amorphous Ga-Zn-O with Ga:Zn = 5:1, O atom (bonded to 3 Ga; 3.32 Å from the defect) at an O vacancy (charge 0; the missing O was bonded to 3 Ga; nearest metals Ga at 1.5 Å, Ga at 1.7 Å, Ga at 2.4 Å, Ga at 3.1 Å and Ga at 3.4 Å) by LAK on r2SCAN geometries (remark: such values missed their lab check; a learned potential made the glass) → ¹⁷O C_Q 6.35 MHz
amorphous phase of In-Ga-Zn-O with 1:4:1 cation stoichiometry, O atom (bonded to 2 Ga and 1 Zn; 1.97 Å from the defect) at an O vacancy holding two H (charge +2; as one H on metal and a hydroxyl; the missing O was bonded to 2 Ga and 1 Zn; nearest metals Ga at 1.9 Å, Ga at 2.2 Å, Zn at 2.6 Å, Ga at 3.0 Å and Ga at 3.6 Å) by HSE06 on r2SCAN geometries (remark: such values missed their lab check; a learned potential made the glass) → ¹⁷O C_Q 4.77 MHz